GGA-PBEsol run on Nb₂Zn₃Ga in R-3m, no. 166, neutral zinc vacancy (VZn), periodic cell with 24 atoms finished: density of states within about 0.4 eV of the Fermi level = 0.539 states/eV per atom